First-principles data

At the DFT-PBEsol level, Fe3CoPdNi (Cm) (under uniaxial strain of +2.4% in the [001] direction) shows a net magnetic moment μ of 1.73 μ_B/atom.
According to PET-OMat-S (machine-learned potential), Ir7Ni (C2/m) ((100) biaxial strain, ε = +2.4%) has an energy difference ΔE with respect to the unstrained lattice of 30.73 meV per atom and an average in-plane stress (σxx + σyy)/2 (tensile > 0) of 13.74 GPa.